| Crystal | System | Functional | Remark | Segregation energy at the most stable site, relative to a substitutional site in bulk WSi2 (negative = favorable segregation) [eV] |
|---|---|---|---|---|
| Mg substituting for W at the (112)[1-10] symmetric tilt grain boundary in C11b WSi2 | one solute atom per 0.82 nm² | GGA-PBEsol | not checked against measurements | -1.20 |